DFT results

We ran DFT-PBEsol on HfBi2PbO6 (R3) and found that its onset energy of strong light absorption (abs. coeff. 10/μm) is 2.676 eV, its optical reflectivity at a wavelength of 589 nm is 24.57 %, its refractive index at a wavelength of 589 nm is 2.966, its k (589 nm) is 0.000, its refractive index at a wavelength of 193 nm is 1.992 and its k (193 nm) is 1.841.